{"compound": "NiIr2Cu", "space_group": "P4mm", "method": "DFT (r2SCAN)", "reflectance at 450 nm [%]": 66, "reflectance at 550 nm [%]": 73, "reflectance at 633 nm [%]": 74, "reflectance at 650 nm [%]": 74}
{"compound": "CaZrIr2", "space_group": "P4/mmm", "method": "DFT (r2SCAN)", "total DOS at the Fermi energy calculated with SOC [per eV per atom]": 0.32, "cohesive energy E_c including the spin-orbit interaction [eV/atom]": 5.80}
{"compound": "alpha-SnTe", "experimental value": "SnTe (Fm-3m): refractive index = 6.5 (at 1000 nm, 298 K), electronic permittivity = 45", "method": "r2SCAN+rVV10 shifted to the HSE06 gap", "refractive index extrapolated to infinite wavelength": 6.56, "electronic dielectric constant": 43.1, "refractive index n (λ = 589 nm)": 3.69, "birefringence Δn at long wavelengths": 0.127, "birefringence at a wavelength of 589 nm": 0.263, "direct absorption edge (α = 1 μm⁻¹) [eV]": 0.48}
{"compound": "Sr3Fe2SnO9", "space_group": "P-3m1", "method": "r2SCAN+U", "magnitude of the Fe spin magnetic moment with spin-orbit coupling [μB]": 3.50, "total spin magnetic moment with spin-orbit coupling [μB per formula unit]": 8.00}
{"compound": "MgCoIrSn", "space_group": "F-43m", "method": "DFT (r2SCAN)", "magnitude of the Co spin magnetic moment with spin-orbit coupling [μB]": 1.45}
{"compound": "Li4PbCu3F12", "space_group": "Im-3", "method": "r2SCAN+U", "number of electrons in occupied 6s states per Pb atom": 1.9, "Pb 6s-band center vs. VBM (occupied states) [eV]": -4.19, "number of electrons in occupied 6p states per Pb atom": 0.7, "Pb 6p-band center vs. VBM (occupied states) [eV]": -3.31, "number of electrons in occupied 3d states per Cu atom": 9.1, "Cu 3d-band center vs. VBM (occupied states) [eV]": -2.69}
{"compound": "TlMn2SnO6", "space_group": "P1", "method": "r2SCAN+U", "shortest Mn–O bond length [Å]": 1.95, "shortest Sn–O bond length [Å]": 2.01, "shortest Tl–O bond length [Å]": 2.17}
{"compound": "C14H14N2Na2O5", "space_group": "Pc", "method": "r2SCAN+rVV10", "bulk modulus B_0 [GPa]": 18}
{"compound": "TaRh5Zn4", "space_group": "P4/mmm", "method": "DFT (r2SCAN)", "absorption cross section per unit volume of a small sphere in water from 400 to 700 nm [μm²/μm³]": 15, "absorption cross section per unit volume of a small sphere in water from 700 to 1350 nm [μm²/μm³]": 5.9}
{"compound": "Rb6O2Se", "space_group": "P31m", "method": "r2SCAN+rVV10", "electron density-of-states effective mass [mₑ]": 0.35, "N_C (300 K) [cm⁻³]": 5.2e+18, "spacing of the two lowest CBs [eV]": 2.19, "hole effective mass [mₑ]": 18, "hole DOS effective mass [mₑ]": 9.8, "effective density of states for holes at room temperature [cm⁻³]": 7.7e+20}
{"compound": "Li4HgSb2", "space_group": "R-3m", "method": "r2SCAN+rVV10 shifted to the HSE06 gap", "n_o(589 nm)": 2.58, "refractive index at 589 nm for light polarized along c": 4.96}
{"compound": "Ru2HfIn", "space_group": "P4/mmm", "method": "DFT (r2SCAN)", "avg. Bader charge (Ru) [e]": -1.01, "avg. Bader charge (Hf) [e]": 1.63, "avg. Bader charge (In) [e]": 0.40}
{"compound": "RbHoSiSe4", "space_group": "P21/m", "method": "r2SCAN+rVV10", "avg. Bader charge (Rb) [e]": 0.83, "avg. Bader charge (Ho) [e]": 1.92, "avg. Bader charge (Si) [e]": 2.28, "avg. Bader charge (Se) [e]": -1.26}
{"compound": "Tl2Hg3Se4", "space_group": "C2/c", "method": "r2SCAN+rVV10", "enthalpy of formation [eV/atom]": -0.33}
{"compound": "Ca2Pt5InAl2", "space_group": "P4/mbm", "method": "DFT (r2SCAN)", "bare plasma frequency ω_pl [eV]": 4.97, "root-mean-square Fermi velocity [×10⁵ m/s]": 7.24, "interconnect figure of merit ρλ [×10⁻¹⁶ Ω m²]": 15.5, "min. plasma freq. [eV]": 4.04, "max. plasma freq. [eV]": 6.45, "resistivity × MFP along the best axis [×10⁻¹⁶ Ω m²]": 10.5}
{"compound": "C11H10O2", "space_group": "P-1", "method": "r2SCAN+rVV10", "convex hull distance ΔE_hull [meV atom⁻¹]": 159, "cohesive energy E_c [eV/atom]": 5.15, "theoretical density [g/cm^3]": 1.40}
{"compound": "Eu2Tl3In", "space_group": "P3m1", "method": "DFT (r2SCAN)", "number of electrons in occupied 6p states per Tl atom": 1.9, "barycentre of the filled part of the Tl 6p band referenced to the Fermi energy [eV]": -2.54, "number of electrons in occupied 5s states per In atom": 1.0, "barycentre of the filled part of the In 5s band referenced to the Fermi energy [eV]": -5.85, "number of electrons in occupied 5p states per In atom": 1.9, "barycentre of the filled part of the In 5p band referenced to the Fermi energy [eV]": -2.68}
{"compound": "HfVO4", "space_group": "I4_1md", "method": "r2SCAN+U shifted to the HSE06 gap", "refractive index extrapolated to infinite wavelength": 2.30, "electronic dielectric constant": 5.31, "refractive index n (λ = 589 nm)": 2.42, "birefringence Δn at long wavelengths": 0.035, "birefringence at a wavelength of 589 nm": 0.054, "direct absorption edge (α = 1 μm⁻¹) [eV]": 2.60}
{"compound": "Ni5Rh5Pt2", "space_group": "C2/m", "method": "DFT (r2SCAN)", "total DOS at the Fermi energy calculated with SOC [per eV per atom]": 1.06, "cohesive energy E_c including the spin-orbit interaction [eV/atom]": 4.96}
{"compound": "SrPtNpO6", "space_group": "P-31c", "method": "hybrid DFT (HSE06)", "computed E_g [eV]": 2.93}
{"compound": "YSc3Au4", "space_group": "R-3m", "method": "DFT (r2SCAN)", "number of electrons in occupied 4d states per Y atom": 2.3, "barycentre of the filled part of the Y 4d band referenced to the Fermi energy [eV]": -2.59, "number of electrons in occupied 3d states per Sc atom": 1.8, "barycentre of the filled part of the Sc 3d band referenced to the Fermi energy [eV]": -2.43, "number of electrons in occupied 5d states per Au atom": 9.6, "barycentre of the filled part of the Au 5d band referenced to the Fermi energy [eV]": -5.18}
{"compound": "AgIn3", "space_group": "Pm-3m", "method": "DFT (r2SCAN)", "N_4d(E_F) of Ag in states/(eV·Ag atom)": 0.052, "N_5s(E_F) of In in states/(eV·In atom)": 0.096, "N_5p(E_F) of In in states/(eV·In atom)": 0.32}
{"compound": "CsTl2SbCl6", "space_group": "R3", "method": "r2SCAN+rVV10 shifted to the HSE06 gap", "n_o(589 nm)": 2.02, "refractive index at 589 nm for light polarized along c": 1.96}
{"compound": "Mg2Rh", "space_group": "Pnma", "method": "DFT (r2SCAN)", "average volume of magnesium atoms by Bader partitioning [Å3]": 6.2, "average volume of rhodium atoms by Bader partitioning [Å3]": 37.0}